Calculated properties

rhombohedral Li<sub>2</sub>IrReO<sub>6</sub> (lithium iridium rhenium oxide) (R3), biaxial ε<sub>∥</sub> = +2%, (0001) plane by DFT (PBEsol) (remark: doubtful: the gap is so narrow that the bands may be crossed or inverted) => calculated band gap 0.1 eV
hexagonal NbSiC<sub>2</sub> (P6<sub>3</sub>mc) by r2SCAN meta-GGA (remark: doubtful: it includes the strain energy of another functional's geometry) => heat of formation 0.0 eV atom⁻¹
orthorhombic ordered PtGe<sub>0.5</sub>Si<sub>0.5</sub> (Pmn2<sub>1</sub>), +1.2% [001]/[100] shear strain by DFT (PBEsol) => density of states within about 0.2 eV of the Fermi energy 0.235 states/eV per atom, ΔE vs. the undeformed cell 0.620 meV atom⁻¹, shearing stress 1.058 GPa
rutile GeO2 (P42/mnm), +2.4% biaxial strain in the (001) plane by rigid-ion Morse (force field) => ΔE vs. the undeformed cell 15.31 meV atom⁻¹, mean in-plane stress (negative in compression) 10.20 GPa
MgO (F-43m) by DFT-LDA => calculated E<sub>g</sub>^dir 3.724 eV; vs experiment: MgO (Fm-3m): band gap = 7.7 eV (direct, optical)
trigonal Mo<sub>2</sub>SSe<sub>2</sub>Te (P3m1) by HSE06@PBE => calculated band gap 0.8 eV
monoclinic ordered Ge<sub>0.5</sub>Si<sub>0.5</sub>O<sub>2</sub> (P2<sub>1</sub>), in the SnSiO<sub>4</sub> lattice by HSE06@PBE => calculated E<sub>g</sub>^dir 5.729 eV
orthorhombic Mg<sub>3</sub>FeF<sub>8</sub> (magnesium iron fluoride) (Cmmm) by DFT-LDA => maximum spin magnetic moment on a single atom 3.528 μB
orthorhombic ordered Ga<sub>0.75</sub>Al<sub>0.25</sub>P (Pmm2) by DFT (PBEsol) => lattice constant a 3.852 angstrom, lattice constant b 7.707 angstrom, unit-cell parameter c 5.440 angstrom, mass per unit volume 3.703 g/cm³, mean nearest-neighbour distance 2.356 angstrom, minimum first-shell distance around P 2.354 angstrom
MnCuCd2 (P4/mmm), -2.4% biaxial strain in the (001) plane by DFT (PBEsol) => calculated band gap 0.0 eV
WReS2Se2 (P3m1) by PBE+D3(BJ) => average volume per atom 18 Å³ per atom
MgPbO2 (P4mm) by r2SCAN+rVV10 => average volume per atom 17 Å³ per atom
monoclinic Mg<sub>5</sub>ZnO<sub>6</sub> (magnesium zinc oxide) (P2/m), -2.4% [001] uniaxial strain by SevenNet-l3i5 (machine-learned potential) => average volume per atom 10 Å³ per atom
LaLuO3 (P21/m) by DFT (PBEsol) => lattice constant a 5.798 angstrom, lattice constant b 3.729 angstrom, unit-cell parameter c 6.566 angstrom, mass per unit volume 8.467 g/cm³, mean nearest-neighbour distance 2.238 angstrom, lattice angle β of the conventional cell 90.70 deg
AuAlO2 (P4/mmm) by PBE+D3(BJ) => mass per unit volume 8.439 g/cm³, mean nearest-neighbour distance 2.015 angstrom, lattice constant a 3.611 angstrom, unit-cell parameter c 3.863 angstrom, mean distance between the aluminum site and the 4 closest atoms 1.806 angstrom
monoclinic TaNbO<sub>5</sub> (tantalum niobium oxide) (P2<sub>1</sub>/m), biaxial ε<sub>∥</sub> = -3%, (001) plane by DFT (PBE) => average electron effective mass 0.39 m_0